Formula & System & Functional & Remark & log10 of the site-normalized net reaction rate in s⁻¹ at 150 °C, with competing channels neglected & log10 of the site-normalized net reaction rate in s⁻¹ at 250 °C, with competing channels neglected & log10 of the site-normalized net reaction rate in s⁻¹ at 350 °C, with competing channels neglected \\
\hline
methylated a-SiO₂ slab modeling SiOCH, bearing 2.8 Si-CH₃ groups and 1.4 OH groups per nm² & reaction C-H* + RuO4 → C-(RuO4·H)* at a full inhibitor layer of pivalic acid (bound by tBuCOOH + OH* → C5H9O2* + H2O; 0.7 per nm²), supercell area 1.45 nm², p_gas = 10 Pa & transition-state theory on HSE06-D3(BJ)//r²SCAN+rVV10 & not checked against measurements; one patch of a glass that a learned potential made; the slab may have a lower form; with estimated vibrations & -8.6 & -6.9 & -5.7 \\